(1 0 0)-oriented monoclinic CoTi2S4 surface (C2/m), film thickness 16.4 Å; DFT (PBEsol); specific surface energy: 2.69 J/m2
AuAl (P4/nmm), (001) surface, 5.3 Å film; r2SCAN meta-GGA; workfunction: 4.46 eV
trigonal GeBi4Te7 (P-3m1), Br(Te) defect (site 3 of 4), 1-in-21 replacement; r2SCAN+rVV10; a: 4.387 Å; unit cell dimension c: 24.09 Å; average distance from the dopant site to its 3 nearest neighbors: 3.109 Å; volumetric strain based on volume per atom: 0.480 %
hexagonal Yb2Sn (P63/mmc), neutral Xe(i) defect, in the tin-rich limit, using a cell of 36 atoms; DFT (PBEsol); energy of formation: 4.21 eV
Ag2SiSe3 (Cmc21), (100) surface, 6.0 Å film; DFT (PBEsol); specific surface energy: 0.17 J/m2
cubic MgBe7C4 (P-43m); DFT (PBEsol); average electron effective mass: 0.29 m0
rhombohedral ScCd3InO6 (R3m), Au(Cd) defect (site 2 of 3), 1-in-12 replacement; r2SCAN meta-GGA; calculated widest band gap in the vicinity of the Fermi level: 0.240 eV; calculated HOMO-LUMO gap: 0.043 eV
Cu2PdSiTe4 (I-42m); TM; electronic DOS in a window of about ±0.4 eV centered on the Fermi energy: 0.540 states/eV per atom
ZnVO3 (P-1), (001) surface, 15.0 Å film; r2SCAN meta-GGA; IP: 5.31 eV
hexagonal C40 titanium disilicide; HISS; electronic DOS in a window of about ±0.2 eV centered on the Fermi energy: 0.307 states/eV per atom
tetragonal Hf4NiSi (I422), Pt(Ni) defect, 1-in-4 replacement; r2SCAN+rVV10 (remark: doubtful: the average over energy may be far from the value at the Fermi level itself, and can even change the other way); electronic DOS in a window of about ±0.4 eV centered on the Fermi energy: 0.967 states/eV per atom
(1 0 0)-oriented β-TaNO surface (P21/c), film thickness 9.8 Å; HSEsol; IP: 7.66 eV
monoclinic Hf5Zr2N2 (C2/m), C(N) defect, 1-in-8 replacement; DFT (PBEsol) (remark: doubtful: two programs disagree under PBEsol); substitution energy: 2.19 eV
WMoS3Se, Sb(Se) defect in a sheet, 1-in-6 replacement; MACE-MPA-0 (machine-learned potential); substitution energy: 1.58 eV
Mg2MnCl6, O(Cl) defect (next to 1 Mg and 2 Mn) in a sheet, 1-in-18 replacement; r2SCAN meta-GGA; substitution energy: 0.46 eV
(0 0 1)-oriented monoclinic Cr2Ta2C3 surface (C2/m), film thickness 9.7 Å; HISS; electronic DOS in a window of about ±0.2 eV centered on the Fermi energy: 0.245 states/eV per atom; spin polarization near E_F: 1.84 %; maximum site-projected spin moment: 2.424 Bohr magnetons